Computed values

amorphous In-Ga-Zn oxide (In:Ga:Zn = 3:2:1), In atom (neighbours O at 2.04, 2.08, 2.11 and 2.13 Å; nearest metal Ga at 3.24 Å; 5.83 Å from the defect) at an O vacancy (charge +1; the missing O was bonded to 1 In, 1 Ga and 1 Zn; nearest metals In at 2.2 Å, Ga at 2.5 Å, Zn at 2.6 Å, Zn at 2.7 Å and In at 3.4 Å) by DFT-r2SCAN (remark: not checked against measurements; a learned potential made the glass; it may ionize in a larger cell; this method's Ga and In couplings were 30 to 70% too small in two measured radicals; the isotropic part lacks core polarization; this form is never the stable one in HSE06) -> a_iso(¹¹⁵In) 221 MHz, ¹¹⁵In HFCC (smallest-magnitude principal component) 220 MHz, A_mid(¹¹⁵In) (hyperfine principal value of intermediate magnitude) 221 MHz, ¹¹⁵In hyperfine coupling tensor principal component (largest in magnitude) 223 MHz
niobium trialuminide(1 0 3) surface (I4/mmm, no. 139), outer planes as cut: Nb/Al/Al/Al at depths of 0.0/0.6/1.2/1.7 Å, axes: 3.8 × 3.8 × 8.6 Å by optB88-vdW//rev-vdW-DF2 (remark: not checked against measurements) -> WF 3.77 eV
a-SiO₂ slab with 4.1 surface OH per nm², reaction O-H* + HfCl4 → O-HfCl3* + HCl at a full inhibitor layer of butylphosphonic acid (bound by BuPO3H2 + OH* → PC4H10O3* + H2O; 3.4 per nm²), less one molecule per cell,, 1.45 nm² cell, gas at 10 Pa by transition-state theory on rev-vdW-DF2//r2SCAN+rVV10 (remark: not checked against measurements; one patch of a glass that a learned potential made; the slab has a lower form; with estimated vibrations) -> log10 of the site-normalised net rate (s⁻¹) at 150 °C, parallel reactions not considered -1.0, log10 of the site-normalised net rate (s⁻¹) at 250 °C, parallel reactions not considered 1.7, log10 of the site-normalised net rate (s⁻¹) at 350 °C, parallel reactions not considered 3.4
polar o-ZrO₂ with 12.5% of the cations replaced by Ga and 3.12% of the O sites left vacant as compensation, (111) film at +2% biaxial strain, one quasi-random Zr28Ga4O62 cell by r2SCAN+rVV10 (remark: the polar phase is strongly distorted) -> Born effective charge Z* of Ga (average) 3.40 e, Born effective charge Z* of Zr (average) 5.28 e, Born effective charge Z* of O (average) -2.60 e